First-principles data

We ran LDA on SnCuP [P-62m] (remark: doubtful: it includes the strain energy of another functional's geometry) and found that its formation energy per atom is 0.16 eV atom⁻¹. When NaTlSeTe [I212121] is calculated with r2SCAN, the formation energy per atom is -0.60 eV atom⁻¹. We ran PBEsol on TiTa3C2P2 [P3m1] and found that its formation energy per atom is -0.96 eV atom⁻¹. We ran r²SCAN+rVV10 on ordered In0.2Ga0.2Al0.6As [Imm2] and found that its formation energy per atom is -0.51 eV atom⁻¹. We ran r2SCAN on Sc2ZrAuCu2Al3 [Amm2] and found that its formation energy per atom is -0.57 eV atom⁻¹. We ran r2SCAN on ordered Zn1.5Cd0.5AlPN4 [P1] and found that its formation energy per atom is -0.74 eV atom⁻¹. We ran AM05 on ordered Mg0.8Zn0.2S [R3m] and found that its formation energy per atom is -1.20 eV atom⁻¹. When ordered LaMn2Al0.5Ga1.5C [I4mm] is calculated with PBEsol, the formation energy per atom is -0.38 eV atom⁻¹. When ordered In0.5Al0.5S [C2] is calculated with r2SCAN, the formation energy per atom is -0.93 eV atom⁻¹. We ran rev-vdW-DF2 on CsLiHgTe2 [Cmme] and found that its formation energy per atom is -0.80 eV atom⁻¹. When ordered ScOI0.75Br0.25 [Cm] is calculated with rVV10, the formation energy per atom is -2.88 eV atom⁻¹. When Ti2AgIn [P4/mmm] is calculated with MS-PBEl (remark: doubtful: it includes the strain energy of another functional's geometry), the formation energy per atom is -0.18 eV atom⁻¹. We ran MS-B86bl on ordered CdS0.2Te0.8 [R3m] (remark: doubtful: it includes the strain energy of another functional's geometry) and found that its formation energy per atom is -0.45 eV atom⁻¹. When Hf2CdC [R3m] is calculated with r2SCAN, the formation energy per atom is -0.64 eV atom⁻¹. We ran PET-OMat-S (machine-learned potential) on Zr2As [I4/mmm] and found that its formation energy per atom is -0.89 eV atom⁻¹. When Mo2PtNi [P4/mmm] is calculated with LDA, the formation energy per atom is -0.17 eV atom⁻¹. We ran r²SCAN+rVV10 on ReNiB2 [Amm2] and found that its formation energy per atom is -0.22 eV atom⁻¹. When Ni3FeAl4 [P4/mmm] is calculated with MS-B86bl, the formation energy per atom is -0.61 eV atom⁻¹. When PGaSO6 [P312] is calculated with LDA (remark: doubtful: it includes the strain energy of another functional's geometry), the formation energy per atom is -1.34 eV atom⁻¹. We ran r2SCAN on NbTa2Mo [Fm-3m] and found that its formation energy per atom is -0.08 eV atom⁻¹. When ScTiW4 [F-43m] is calculated with r2SCAN, the formation energy per atom is 0.06 eV atom⁻¹. When Hf3TaS6Se2 [C2/m] is calculated with r²SCAN+D3(BJ), the formation energy per atom is -1.62 eV atom⁻¹. We ran r2SCAN on NaAuO2 [Cmcm] and found that its formation energy per atom is -0.89 eV atom⁻¹. We ran r2SCAN on NaCdGaTe3 [Cm] and found that its formation energy per atom is -0.63 eV atom⁻¹.